Formula; Theory; Mean Bader effective charge Q_B of Li [e]; Mean Bader effective charge Q_B of Mn [e]; Mean Bader effective charge Q_B of O [e]
tetragonal lithium manganese(III) oxide; r2SCAN+U; 0.91; 1.77; -1.34